DFT results

| crystal | case | method | remark | result |
|---|---|---|---|---|
| the reaction Ru(cod)(CO)3* → Ru(cod)(CO)2* + CO* on Ru(0001) precovered with 7.5 O per nm² | 1.59 nm² cell, cod: 1,5-cyclooctadiene | harmonic transition-state theory on RPBE//rev-vdW-DF2 | the barrier may be far too high, as the path may not begin at the reactant's lowest pose; may be too fast, as any rise to the separated fragments isn't counted | log10 of the reaction probability per collision from the gas (300 °C, if the layer doesn't block it) -10.2 |
| (CH3)2NNH2* → N(CH3)2* + NH2* on PF3-precovered Mo(110) (3.6 PF3/nm²) | 1.12 nm² cell | harmonic transition-state theory on rev-vdW-DF2 | this method missed its lab check on clean surfaces' barriers; any barrier to entering the layer is left out; may be too fast, as any rise to the separated fragments isn't counted | log10 of the reaction probability per collision from the gas (300 °C, if the layer doesn't block it) 0.0 |
| the reaction CH3OH* → CH3O* + H* on Rh(111) precovered with 1.9 acac per nm² | 1.57 nm² cell, acac: acetylacetonate | harmonic transition-state theory on r²SCAN+rVV10//rev-vdW-DF2 | the same calculation in rev-vdW-DF2 missed its lab check on clean surfaces' barriers; the barrier may be too high, as the path starts above the reactants' lowest state; any barrier to entering the layer is left out; the slab's lower magnetic state isn't used | log10 of the reaction probability per collision from the gas (300 °C, if the layer doesn't block it) -2.2 |
| reaction Ir(CH2CHCHCH2)(Cp)* → Ir(Cp)* + CH2CHCHCH2* on Ir(211) precovered with 7.7 NH per nm² | 1.82 nm² cell | harmonic transition-state theory on rev-vdW-DF2 | this method missed its lab check on clean surfaces' barriers; the barrier may be too high, as the path starts above the reactants' lowest state; any barrier to entering the layer is left out; may be too fast, as any rise to the separated fragments isn't counted | log10 of the reaction probability per collision from the gas (300 °C, if the layer doesn't block it) 0.0 |
| reaction SiH3OC(CH3)(CHC(CH3)(O))* ⟶ acac* + SiH3* on a NiSi(010) slab terminated by Ni and Si (cell axes ordered b < a < c) | acac: acetylacetonate | harmonic transition-state theory on RPBE//rev-vdW-DF2 | - | log10 of the reaction probability per collision from the gas (300 °C) -2.6 |
| decomposition of CoH(PF3)4* to Co(PF3)4* + H* over Co/Si-terminated CoSi(100) in the presence of preadsorbed atomic phosphorus (5.1 atoms/nm²) | 1.56 nm² cell | harmonic transition-state theory on RPBE//rev-vdW-DF2 | - | log10 of the reaction probability per collision from the gas (300 °C) -21.4 |